{"compound": "2D NbOClBr (NbOI2 prototype), Cl top / Br bottom", "system": "in a form with no polar shift, on the polar form's lattice", "method": "DFT (r2SCAN)", "remark": "not checked against measurements", "energy change on going from the polar form to this one [meV per 8-atom cell]": 51.69}
{"compound": "2D TaOI2 (monolayer, NbOI2 prototype)", "system": "in a form with no polar shift, on the polar form's lattice", "method": "DFT (LDA)", "remark": "not checked against measurements; it has no polar well", "energy change on going from the polar form to this one [meV per 8-atom cell]": 0.0}
{"compound": "2D TaOFCl (NbOI2 prototype), F top / Cl bottom", "system": "in a form with no polar shift, on its own relaxed lattice", "method": "DFT (r2SCAN)", "remark": "not checked against measurements; it has no polar well", "energy change on going from the polar form to this one [meV per 8-atom cell]": -0.03}